Computed values

DFT (PBEsol) gives SnSi4C5 [R3m] (+3.6% biaxial strain in the (11-20) plane, other dimensions held) a conduction-band effective mass of 0.37 m0. DFT (PBE) gives WO3 [P-421m] (+1.2% biaxial strain in the (001) plane) (remark: doubtful) a conduction-band effective mass of 0.43 m0. Measurements on unstrained WO3 (P21/c) find an electron mass of 0.9 m_e (298 K, approximate value).